Calculated properties

MnNb2N3 (space group Cmcm, No. 63) was studied in r2SCAN, where its ρ equals 7.44 g/cc, its energy above the convex hull of competing phases equals 15 meV per atom, its cohesion energy equals 6.16 eV per atom and its DOS at EF equals 0.08 per eV per atom.
Within r²SCAN+U, CaScGaO4 (space group P2_1/c, No. 14) (spin polarisation off) is found to have a V/N of 11.5 Å³ per atom.
Within r2SCAN, Ga3AlO3 (space group P6_3/mmc, No. 194) is found to have a ΔEf of -1.72 eV per atom.
Within r2SCAN, CoRh2 (space group P6_3/mmc, No. 194) is found to have a total magnetic moment per atom of 0.00 μB per atom.
Within r²SCAN+U, BaCu2O3 (space group Pnma, No. 62) is found to have a ρ of 6.26 g/cc.
Within r2SCAN, FePdPt (space group I4mm, No. 107) is found to have a ρ of 13.87 g/cc, an energy above the convex hull of competing phases of 10 meV per atom, a cohesion energy of 5.05 eV per atom and a DOS at EF of 0.58 per eV per atom.
SrGeO2 (space group Cmcm) was studied in r2SCAN, where its calculated smallest valence-to-conduction band separation at the same k-point equals 1.23 eV.
Within HSE06, Al2ZrO5 (space group Cmcm, No. 63) is found to have a calculated smallest valence-to-conduction band separation at the same k-point of 3.75 eV and a calculated Eg^SOC of 3.45 eV.
Within r²SCAN+rVV10, Au2O3Se3S (space group C2/m, No. 12) is found to have a ρ of 6.91 g/cc, an energy above the convex hull of competing phases of -10 meV per atom and a cohesion energy of 3.61 eV per atom.
Within r2SCAN, the (20-21) surface of Nb3Mn3BeSi2 (space group P-62m) is found to have an electron work function of 4.30 eV.
Within rev-vdW-DF2, Pb2Sb2Te3 (space group R-3m, No. 166) is found to have a total magnetic moment per atom of 0.00 μB per atom.
Within r²SCAN+rVV10, Rb6NiPd2Cr6Te12 (space group Fmmm, No. 69) is found to have a rigidity modulus of 10 GPa and an E of 26 GPa.
Within r2SCAN, NaCrTe2 (space group P6_3/mmc, No. 194) is found to have a max. AM spin splitting of 0.08 eV and an E(lowest non-altermagnetic order) − E(lowest altermagnetic order) of 0.9 meV per magnetic atom.
MnAuF3 (space group I4/mmm, No. 139) was studied in r²SCAN+U, where its V/N equals 16.6 Å³ per atom.
Within r2SCAN, YZrO2N (space group Pna2_1, No. 33) is found to have a calculated E_gap of 3.46 eV.
Within HSE06, Na21CaZr12O35(NO2) (space group Cm, No. 8) is found to have a V/N of 12.8 Å³ per atom.